DFT results

Compound & System & Method & Remark & Ru 3d5/2 core-electron binding energy (CEBE) from E$_F$ on a scale anchored to one measured line [eV] & E$_B$(Ru 3d5/2) − E$_B$(substrate Ru 3d5/2) [eV] & Initial-state contribution to the Ru 3d5/2 core-level shift relative to the substrate peak [eV] & Ru 3d5/2 final-state shift vs. the substrate line [eV] \\
\hline
Ru(0001) (clean surface) & surface Ru atom (bonded to H and 9 Ru, and to C of the adsorbate; 0.1 Å above the adsorbate-free surface's top heavy atom; one of 2 alike) beside the adsorbed product of the step Me* → CH2* + H* (earlier: Me is adsorbed alone), 0.99 nm⁻² coverage & r2SCAN ΔSCF on r2SCAN+rVV10 geometries & the product may have lower forms & 279.80 & -0.20 & -0.16 & -0.04 \\